First-principles data

formula  case  functional  remark  most stable charge state over the full Si bandgap [e]
O_i in the interfacial region of SiO2 on Si(110)  7.9 Å into the Si from interface 1, bonded to 2 Si at charge 0  TASK  one site in one model; shallow levels aren't counted  0.00